DFT results

- LaAt₃ (space group Cmcm), two-dimensional (2D) nanosheet, number of layers: 2: HSE06+D3(BJ) conduction band minimum below the vacuum level 3.5 eV
- ordered In₀.₆Ga₀.₄P₀.₈Sb₀.₂ (space group Cm), (010) slab, 4.1 Å slab: GGA-PBEsol conduction band minimum below the vacuum level 3.7 eV